{"formula": "brown phase BaNd2CuO5", "xc": "r²SCAN", "remark": "4f moments left out; the magnetic order is undecided", "net moment [μB/atom]": 0.11}